According to PET-OMAD-S (machine-learned potential), Ca3Rh4Sn13 in Pm-3n has an E_f of -0.56 eV/atom.
According to PBEsol, orthorhombic HfMoSi in Pnma has an E_f of -0.75 eV/atom.
At the PBEsol level, B2 GdAg in Pm-3m shows a density of states within about 0.4 eV of the Fermi energy of 1.953 states/eV per atom, a spin polarization near the Fermi level of -48.30 % and a highest spin magnetic moment among all atomic sites of 6.825 Bohr magnetons.
According to GFN1-xTB (tight binding), rhombohedral GeSi7 in R3 has a density of states within about 0.4 eV of the Fermi energy of 0.207 states/eV per atom.
According to HSE06, an ultrathin sheet of Pd2TeSe3 (remark: doubtful: the step to a band edge, which was taken from another method's bands, may not hold here) has a calculated bandgap energy of 1.97 eV.
According to LDA, a sheet of NbSe2 in P63/mmc (3 layers) has a density of states within about 0.2 eV of the Fermi energy of 0.913 states/eV per atom.
According to LDA, Si substituting for Al in Be2Ir4GaAl in R-3m (1 in 4) (remark: doubtful: the average over energy may be far from the value at the Fermi level itself, and can even change the other way) has a density of states within about 0.4 eV of the Fermi energy of 0.253 states/eV per atom.
According to PBE+D4, tetragonal TeSe in P4/mmm has a mean atomic volume of 26.9 Å³ per atom.